Computed values

When MoCl5 adsorbed on a full inhibitor layer of trimethoxy(propyl)silane (bound by Si(nPr)(OMe)3 + H* → SiC5H13O2* + CH4O; 2.0 per nm²), less one molecule per cell, on amorphous WO3 with an OH density of 4.1 nm⁻², as a model of native W oxide (10 Pa gas pressure, 1.46 nm² cell) is calculated with transition-state theory on HSE06-D3(BJ)//r²SCAN+rVV10 (remark: not checked against measurements; one patch of a glass that a learned potential made; with estimated vibrations), the log10 θeq of the intact molecule at 400 °C, neglecting reactions is -5.9.
We ran HSE06-D3(BJ)//r²SCAN+rVV10 on tricarbonyl(trimethylenemethane)ruthenium adsorbed on a full inhibitor layer of (dimethylamino)trimethylsilane (bound by SiMe3(NMe2) + H* → SiC3H9* + C2H7N; 2.8 per nm²) on model of the native oxide film on cobalt, wurtzite CoO(0001) with bridging OH at a surface density of 5.7 nm⁻² (simulation cell cross-section 1.40 nm²) (remark: not checked against measurements) and found that its ΔE_ads for the molecularly adsorbed state (negative = stable) is -0.41 eV.